{"compound": "Zr4Ti3Al5V4", "space_group": "No. 107", "method": "GGA-PBEsol", "ΔE_f [eV atom⁻¹]": -0.19}
{"compound": "TiZr3S4Se4", "space_group": "No. 156", "method": "r2SCAN+rVV10", "remark": "doubtful: it includes the strain energy of another functional's geometry", "ΔE_f [eV atom⁻¹]": -1.64}